{"compound": "In8WSSe6", "space_group": "P3m1", "method": "r2SCAN", "DOS within ~0.4 eV of E_F [states/eV per atom]": 0.278}
{"compound": "Zr2Ti3N5", "space_group": "R-3m", "system": "-1% biaxial strain in the (0001) plane", "method": "PBE", "a [angstrom]": 3.083, "lattice constant c [angstrom]": 38.27, "volumetric mass density [g cm⁻³]": 6.264, "avg. NN distance r_NN [angstrom]": 2.168, "distance from titanium to the closest atom in its first coordination shell [angstrom]": 2.145, "longest Ti bond length in the first coordination shell [angstrom]": 2.149}
{"compound": "Ni3RhAl4", "space_group": "Im-3m, No. 229", "method": "PBE", "B_0 [GPa]": 167}
{"compound": "PtPdNi2Si4", "space_group": "Pm, No. 6", "system": "ε_biax = +2% in the (010) plane", "method": "WC", "DOS within ~0.2 eV of E_F [states/eV per atom]": 0.335}
{"compound": "Cd2HgTe3", "space_group": "I-4m2, No. 119", "system": "-2.4% biaxial (001) strain at constant perpendicular cell length", "method": "PBEsol", "lowest Γ-point phonon frequency excluding acoustic modes (imaginary reported as negative) [cm-1]": 18.32}
{"compound": "Sr3HfCr2O9", "space_group": "C2/m", "method": "PBE+U", "V/N [Å³/atom]": 12}
{"compound": "GeSi5", "space_group": "P31m", "system": "on the lattice of SnSi5", "method": "PET-OMat-S (machine-learned potential)", "remark": "without LO-TO splitting", "maximum zone-center phonon frequency (no LO-TO splitting) [cm-1]": 455}
{"compound": "Hf3SnO8", "space_group": "P-4m2", "method": "r2SCAN", "enthalpy of formation [eV per atom]": -3.3}
{"compound": "boron nitride", "system": "free-standing 2D crystal, biaxial strain ε_∥ = +0.8%", "method": "r2SCAN", "ionization energy [eV]": 6.1}
{"compound": "Cd2ZnN2", "space_group": "I4/mmm, No. 139", "system": "under uniaxial strain of -0.75% in the [110] direction", "method": "PBEsol", "mean transverse strain ε_trans [%]": 0.296}
{"compound": "ordered Sc0.5Ga0.5N", "space_group": "P-3m1, No. 164", "method": "PBE", "calculated band gap E_g [eV]": 0.6}
{"compound": "Ge2MoCrTe6", "system": "sheet, +2% biaxial strain in its plane", "method": "PBE", "conduction band minimum below the vacuum level [eV]": 4.8}
{"compound": "NbRu3O8", "space_group": "Cmmm", "system": "at 4 GPa", "method": "PBEsol", "DOS within ~0.4 eV of E_F [states/eV per atom]": 0.521}
{"compound": "PbSnO2", "space_group": "P4/nmm", "system": "-0.8% biaxial strain in the (001) plane", "method": "LDA", "calculated band gap E_g [eV]": 0.6}
{"compound": "AsVSe4", "space_group": "P-6m2", "system": "on the lattice of SbVSe4", "method": "LDA", "DOS within ~0.2 eV of E_F [states/eV per atom]": 0.504, "spin polarisation of the electronic states near the Fermi level [%]": -26.09, "max. atomic spin moment m_s [μB]": 0.857}
{"compound": "W3PtS8", "space_group": "P-6m2, No. 187", "method": "rev-vdW-DF2", "DOS within ~0.4 eV of E_F [states/eV per atom]": 0.248}